Q: What does r²SCAN+rVV10 give for tetragonal LiBeAs (No. 129)?
A: The calculated density is 3.52 g/cm3, the formation energy ΔEcp relative to the most competing phases is -113 meV/atom and the atomization energy per atom is 3.43 eV per atom.
Experiment gives it a density of 3.41 g/cm³ (ZrSiS type, single crystal).

Task: estimate the r²SCAN+rVV10 result for tetragonal Sc5Sb4Se (No. 87).
Answer: calculated density 5.44 g/cm3, formation energy ΔEcp relative to the most competing phases 5 meV/atom, atomization energy per atom 4.77 eV per atom and DOS at the Fermi level 0.25 per eV per atom

Q: What does r2SCAN give for tetragonal Gd2Si (No. 140)?
A: The calculated density is 7.31 g/cm3, the formation energy ΔEcp relative to the most competing phases is 28 meV/atom, the atomization energy per atom is 4.86 eV per atom and the DOS at the Fermi level is 0.42 per eV per atom.

Task: estimate the r2SCAN result for chalcopyrite AgAlS2 (No. 122).
Answer: calculated density 3.89 g/cm3, formation energy ΔEcp relative to the most competing phases -79 meV/atom and atomization energy per atom 4.01 eV per atom
Experimentally, it has a density of 3.94 g/cm³ (chalcopyrite).